DFT results

hexagonal HfCo$_{5}$ [P6/mmm] / PBE / largest site-resolved magnetic moment 1.54 μB / magnetization 0.99 T / spin polarization ratio at the Fermi energy (absolute value) 74 % / energy change from FM to the most stable non-FM ordering 58 meV per magnetic atom
orthorhombic GdMnC$_{2}$ [Amm2] / r2SCAN / largest site-resolved magnetic moment 7.04 μB / magnetization 1.04 T / spin polarization ratio at the Fermi energy (absolute value) 22 % / energy change from FM to the most stable non-FM ordering -52 meV per magnetic atom